Computed values

crystal & symmetry & case & functional & result \\
\hline
Fe$_{5}$Co$_{3}$Al$_{20}$ & Amm2, orthorhombic & (010) surface plane & DFT-r2SCAN & E$_{surf}$ 1.62 J/m² \\
Sr$_{3}$BiMn$_{2}$Ti$_{2}$O$_{12}$ & Cc, monoclinic & (100) surface plane & DFT-r2SCAN & E$_{surf}$ 1.18 J/m² \\
Ba$_{2}$La$_{2}$NiAs$_{4}$ & Pmmn, orthorhombic & - & DFT-r2SCAN & cell volume per atom 30.4 A^3/atom \\
HfWO4 & P21/c & - & DFT-r2SCAN & K$_{0}$ 259 GPa \\